CsCl-type AlIr by WC (remark: doubtful) => DOS within ~0.2 eV of EF 0.274 states/eV per atom